According to r2SCAN, Br at the O position in HfZrO4 [P21] (ordered alloy, 2a site coordinated by 2 Zr, 1 Hf and 1 O at an average distance of 2.21 Å) (remark: this charge state isn't settled) has a shortest Br–Zr bond length, q = -2 of 2.51 Å and a Br off-site displacement, q = -2 of 0.28 Å.